Calculations on PdCu4 [No. 12] with r2SCAN+D3(BJ)-ATM yield a density of states within about 0.4 eV of the Fermi energy of 0.304 states/eV per atom.